According to r2SCAN meta-GGA, a Ga atom (with a share of the trapped electrons; neighbours O at 1.87, 1.90 and 1.92 Å; nearest metal Zn at 2.51 Å; 1.81 Å from the defect) at an O vacancy (charge 0; the missing O was bonded to 1 In, 1 Ga and 1 Zn; nearest metals Zn at 1.6 Å, Ga at 1.8 Å, In at 2.5 Å, Zn at 2.6 Å and In at 3.1 Å) in a-InGaZnO4 at a low density of 5.24 g/cm³ (remark: not checked against measurements; a learned potential made the glass; with the core hole its sign may differ) has an initial-state Ga 1s core-level shift (CLS) from the mean Ga binding energy in the defect-free film of -0.01 eV and an initial-state Ga 1s core-level binding energy shift relative to the same atom in the defect-free structure of -0.23 eV.